{"formula": "CsNbTe3", "sg": "P63/mmc", "xc": "r2SCAN+rVV10", "shear modulus μ [GPa]": 11, "modulus of elasticity in tension [GPa]": 28}
{"formula": "Ti8NiIn3B12", "sg": "P-3", "xc": "r2SCAN meta-GGA", "mass density [g/cm3]": 5.74, "signed distance to the hull of all other phases (positive above) [meV per atom]": 71, "cohesive energy [eV per atom]": 5.98, "DOS(EF) [per eV per atom]": 0.21}
{"formula": "CaPbCdHfO6", "sg": "R3", "case": "neutral V_O, O-rich chemical potentials", "xc": "r2SCAN meta-GGA", "formation energy E_f [eV]": 2.43}
{"formula": "SrNb2O4", "sg": "Pbcm", "xc": "HSE06 hybrid DFT", "volume [Å³/atom]": 13.3}
{"formula": "PdPt2Cu3Ag12Au18", "sg": "P-3m1", "xc": "r2SCAN meta-GGA", "shear modulus μ [GPa]": 31, "modulus of elasticity in tension [GPa]": 87}
{"formula": "Y3Pd3Ga8", "sg": "Immm", "case": "(130) surface", "xc": "r2SCAN meta-GGA", "electron work function [eV]": 4.07}
{"formula": "CsNbTeO6", "sg": "P312", "xc": "r2SCAN meta-GGA", "bulk modulus B [GPa]": 53}
{"formula": "Nb8Ga3N4", "sg": "P-6m2", "xc": "r2SCAN meta-GGA", "volume [Å³/atom]": 14.2}
{"formula": "V3Ni9Cu2", "sg": "Cmmm", "case": "(010) surface", "xc": "RPBE", "energy of oxygen adsorption with the revised Perdew–Burke–Ernzerhof (RPBE) functional [eV]": 0.29, "DFT-RPBE CO adsorption energy [eV]": -1.38, "difference in adsorption energy (O minus CO) calculated with the RPBE functional [eV]": 1.68}
{"formula": "orthorhombic lanthanum dititanate", "sg": "Cmc2_1", "experiment": "La2Ti2O7 (P21): density 5.6 g/cm³; La2Ti2O7 (monoclinic perovskite, P21): band gap 3.8 eV", "xc": "HSE06 hybrid DFT", "calculated Eg^dir [eV]": 4.71, "calculated energy gap including spin-orbit interaction [eV]": 4.54, "mass density [g/cm3]": 5.80, "signed distance to the hull of all other phases (positive above) [meV per atom]": 8}
{"formula": "Ti2PdBi", "sg": "I4/mmm", "xc": "r2SCAN meta-GGA", "mass density [g/cm3]": 7.64, "cohesive energy [eV per atom]": 4.12, "DOS(EF) [per eV per atom]": 0.763}
{"formula": "La3YIr2", "sg": "R-3m", "xc": "r2SCAN meta-GGA", "mass density [g/cm3]": 7.84, "cohesive energy [eV per atom]": 5.69, "DOS(EF) [per eV per atom]": 0.88}
{"formula": "NaAgAl2(CO3)2(OH)4", "sg": "C2/m", "xc": "r2SCAN meta-GGA", "ε_elec from r2SCAN": 2.62}
{"formula": "hexagonal niobium disilicide", "case": "single manganese impurity atom", "xc": "r2SCAN meta-GGA", "E_sol(Mn_Nb) [eV]": 0.18, "enthalpy of solution of Mn substituting for Nb at the solubility limit [eV]": 0.89, "change in supercell volume on replacing one niobium atom with manganese [Å³]": -5.3, "Mn_Nb–vacancy binding energy [eV]": 0.43}
{"formula": "CoSn2", "sg": "I4/mcm", "xc": "r2SCAN meta-GGA", "mass density [g/cm3]": 9.04, "cohesive energy [eV per atom]": 3.64, "DOS(EF) [per eV per atom]": 0.294}
{"formula": "Ca5YGe3", "sg": "Imm2", "case": "(051) slab", "xc": "r2SCAN meta-GGA", "surface energy σ [J m⁻²]": 0.69}
{"formula": "Mg5Ag9", "sg": "Pmma", "case": "(100) surface", "xc": "r2SCAN meta-GGA", "electron work function [eV]": 4.21}
{"formula": "KSr2GdSn12O16", "sg": "P3", "xc": "r2SCAN meta-GGA", "remark": "the magnetic order is undecided", "maximum on-site magnetic moment [Bohr magnetons]": 6.89, "magnetization [T]": 0.14, "energetic preference for ferromagnetism over the lowest-lying alternative ordering [meV per magnetic atom]": 0.0}
{"formula": "Ta8SeS", "sg": "C2/m", "xc": "r2SCAN meta-GGA", "volume [Å³/atom]": 18.7}
{"formula": "HfRu8Si7", "sg": "Pm-3m", "xc": "r2SCAN meta-GGA", "volume [Å³/atom]": 12.9}
{"formula": "Ca2LaRh2O7", "sg": "Cmc2_1", "case": "(100) slab", "xc": "r2SCAN+rVV10", "electron work function [eV]": 3.53}
{"formula": "ZnBeO2", "sg": "Pna2_1", "xc": "HSE06 hybrid DFT", "calculated Eg^dir [eV]": 4.76}
{"formula": "Rb2ZnZrSeS3", "sg": "Cm", "xc": "r2SCAN meta-GGA", "magnetic moment [Bohr magnetons per atom]": 0.00}
{"formula": "HfNbC2", "sg": "R-3m", "xc": "r2SCAN meta-GGA", "mass density [g/cm3]": 10.38, "signed distance to the hull of all other phases (positive above) [meV per atom]": -5, "cohesive energy [eV per atom]": 7.90, "DOS(EF) [per eV per atom]": 0.31}
{"formula": "Ta4Nb3WSi16", "sg": "P222", "case": "(311) surface", "xc": "RPBE", "energy of hydrogen adsorption with the revised Perdew–Burke–Ernzerhof (RPBE) functional [eV]": -0.27, "energy of nitrogen adsorption with the revised Perdew–Burke–Ernzerhof (RPBE) functional [eV]": -0.70, "DFT-RPBE ΔΔE_ads(H − N) [eV]": 0.43}
{"formula": "YNiGa3Ge", "sg": "I4mm", "case": "(001) slab, spin-paired calculation", "xc": "r2SCAN meta-GGA", "surface energy σ [J m⁻²]": 1.00}
{"formula": "MoZn", "sg": "Amm2", "xc": "r2SCAN+rVV10", "magnetic moment [Bohr magnetons per atom]": 0.00}
{"formula": "NaPtAsSeS", "sg": "P2_1", "xc": "rev-vdW-DF2", "mass density [g/cm3]": 5.77, "signed distance to the hull of all other phases (positive above) [meV per atom]": 59}
{"formula": "BaSc4Ru3Sb", "sg": "P4/nmm", "xc": "r2SCAN meta-GGA", "ΔEf [eV per atom]": -0.76}
{"formula": "Zr3Ir4", "sg": "R-3", "xc": "r2SCAN meta-GGA", "magnetic moment [Bohr magnetons per atom]": 0.00}
{"formula": "Co2Ge3Te", "sg": "P2_1/c", "xc": "r2SCAN meta-GGA", "shear modulus μ [GPa]": 67, "modulus of elasticity in tension [GPa]": 164}
{"formula": "β-lithium boronitride", "xc": "DD-RSH-CAM", "calculated DD-RSH-CAM minimum direct gap minus fundamental gap [eV]": 0.19}